formula	space group	system	functional	DOS near E_F (about ±0.4 eV) [states/eV per atom]
Si7C4Ge3	P1	-	GGA-PBEsol	0.148
Na3B20	P2/m	-	r²SCAN+rVV10	0.085
HfTaPd6	P63/mmc	point defect Pd_Ta^0, 48-atom supercell	r²SCAN	0.264
NbW2C3	P-6m2	-	N12	0.383
ZrNb3CN3	P3m1	neutral C vacancy, 32-atom cell	TM	0.382
Ca2ZnGa4Al3	P-4m2	point defect Va_Ga^0 (site 3 of 3), 30-atom supercell	r²SCAN	0.254
Ti3Mn8Ga	P3m1	V substituting for Ti (next to 1 Ga, 12 Mn and 3 Ti), 1 in 9	r²SCAN+rVV10	1.034
La2InSi2	P4/mbm	-	r²SCAN+SOC	0.438